First-principles data

When Sc5Rh2In4 (space group Pbam) (r2SCAN structure, axes c < a < b) is calculated with r²SCAN + SOC, the ballistic conductance per area (across the (001) plane) is 0.410 ×10¹⁵ S/m², the ballistic conductance per area (across the (100) plane) is 0.239 ×10¹⁵ S/m², the ballistic conductance per area (across the (010) plane) is 0.228 ×10¹⁵ S/m², the ballistic conductance per area (across the (110) plane) is 0.240 ×10¹⁵ S/m², the ballistic conductance per area (across the (101) plane) is 0.410 ×10¹⁵ S/m² and the ballistic conductance per area (across the (011) plane) is 0.411 ×10¹⁵ S/m².
When Pd_Al in cubic PdAl (space group P213) is calculated with RPBE + dilute-defect thermodynamics (remark: not checked against measurements), the effective (Arrhenius) formation energy at 300 °C (stoichiometric crystal) is 1.44 eV, the effective (Arrhenius) formation energy at 300 °C (0.2 at.% excess Al) is 2.87 eV and the effective (Arrhenius) formation energy at 300 °C (0.2 at.% excess Pd) is 0.00 eV.
When an In atom (bonded to 5 O and 1 H; to 6 O without the defect; 2.03 Å from the defect) at interstitial H (charge -1; as H on metal; nearest metals In at 1.9 Å, In at 2.0 Å, In at 2.7 Å, In at 2.9 Å and In at 3.4 Å) in amorphous In-Zn mixed oxide with a molar In-to-Zn ratio of 5:1 is calculated with r²SCAN (remark: such values missed their lab check, which had only other elements; a learned potential made the glass; usually not the lowest form at this charge; includes a lasting rearrangement of the glass), the quadrupole coupling C_Q of ¹¹⁵In is -162 MHz and the field-gradient asymmetry η is 0.22.
We ran r²SCAN with semicore states on an O atom (bonded to 4 In at 2.11 to 2.29 Å) in amorphous In-Ga mixed oxide with a molar In-to-Ga ratio of 3:1 (non-defective cell, melt-quench realization 3) (remark: such values missed their lab check; a learned potential made the glass; the sign means little, as η is near 1) and found that its quadrupole coupling C_Q of ¹⁷O is 1.14 MHz.
We ran HSE06 on r²SCAN+rVV10 geometries on wurtzite AlN co-doped with Mg (25% of cation sites) and Ta (12.5% of cation sites) (film orientation (0001), -2% biaxial strain, single quasi-random Al30Mg12Ta6N48 supercell, lowest unconstrained path located for switching 48 formula units) and found that its computed band gap (at the transition state) is 2.88 eV.
We ran HSE06 on r²SCAN+rVV10 geometries on tetragonal P42/nmc Hf0.5Zr0.5O2 with Ce substituting 6.25% of the cations (in-plane cell vectors of the polar phase's (111) plane scaled by +3% biaxial strain, own orientation of lowest energy, one special quasi-random Hf15Zr15Ce2O64 cell) (remark: not checked against measurements; the tetragonal cell is distorted, and is tetragonal only on average) and found that its computed band gap (counting any defect levels) is 3.95 eV.
We ran r²SCAN+rVV10 on benzaldehyde adsorbed on 4H-SiC(0001), with one OH on each top Si atom (adsorbed as the whole molecule, 1.02 per square nanometre) (remark: an idealized termination) and found that its shortest hydrogen bond (O-H···O, from the surface's H to the acceptor) is 2.28 Å.
When a free-standing 2.34 nm thick (110) film of Ta (space group Im-3m) (10 atomic layers, 300 K, current along [001]) is calculated with r²SCAN (remark: not checked against measurements), the ballistic conductance per width is 49.8 G₀/nm, the ballistic conductance per cross-sectional area is 1.65 ×10¹⁵ S/m², the ratio to the bulk's ballistic conductance per area is 0.936 and the ratio to the bulk's conductivity (at the same constant relaxation time) is 0.846.